Computed values

monoclinic MgGeO$_3$ (C2/m, monoclinic) by DFT-PBE (remark: doubtful: it includes the strain energy of another functional's geometry) -> formation energy -2.09 eV/atom [lab value: MgGeO3 (phase not stated): formation enthalpy = -1208.3 kJ/mol (298 K)]